Calculated properties

r2SCAN+rVV10 shifted to the HSE06 gap predicts that CaSe2 (C2/c) has a calculated onset above band gap of 0.34 eV and a direct absorption at 589 nm of 42 per μm. r2SCAN with spin–orbit coupling predicts that Ir2NiCo (Cm) has a magnetic anisotropy constant of 3.63 MJ/m³ and a magnetic anisotropy energy of 1.1 meV per magnetic atom. HSE06 with a spin-orbit shift predicts that a SnSe/BiTeI van der Waals heterostructure (remark: unreliable, as it has next to no gap) has a calculated lower sheet's gap of 0.974 eV and a calculated upper sheet's gap of 1.510 eV. r²SCAN predicts that MnN (P63/mmc) has a largest spin moment within a sphere of 3.20 μB. When MnN (θ, tetragonally distorted rocksalt, I4/mmm) is measured, the ordered moment is 3.3 μB (for Mn, 298 K, neutron powder diffraction). r²SCAN predicts that BiTa3P6O24 (R3) has a hole Frohlich coupling of 13.8. r2SCAN with HSE06 band edges predicts that Nb on Ti's site in hexagonal BaTiO3 (P63/mmc) (site 2a at 0 0 0, in the growth that favours it most) (remark: further charges may be stable; The perfect crystal gains by a distortion that a defect or a carrier set off in another calculation, so it is probably unstable at 0 K, and these numbers are for the undistorted form) has a formation energy with Fermi level in mid gap of -1.32 eV. r2SCAN+rVV10 predicts that BiBa8P4 (C2/m) has a bulk over shear modulus of 2.60. r2SCAN with spin–orbit coupling gives CoCrY2Si2C (Cm) an orbital moments (spins along [0.93 0 1], Cr) of -0.006 μB, an orbital moments (spins along [0.93 0 1], Co) of 0.023 μB and an orbital moments (spins along b, Co) of 0.019 μB. r2SCAN with spin–orbit coupling gives TaFeB2 (Pnma) a magnetic anisotropy constant of 0.58 MJ/m³ and a magnetic anisotropy energy of 0.14 meV per magnetic atom. r2SCAN with HSE06 band edges gives a native tungsten interstitial (W_i) in WCaO4 (I4_1/a) (under the most favorable growth conditions for the defect) (remark: further charges may be stable) a formation energy with Fermi level at valence band top (charge +1) of 0.65 eV. r2SCAN with spin–orbit coupling gives MnAl2 (Pnma) a magnetic anisotropy energy of 0.025 meV per magnetic atom. r²SCAN gives Sn4CuIr (I4/mcm) a field gradient Vzz (Ir) of 0.77 ×10²¹ V/m², a field gradient's asymmetry (Ir) of 0.00, a quadrupole coupling size (Ir) of 15.2 MHz and a highest NQR line (Ir) of 7.60 MHz.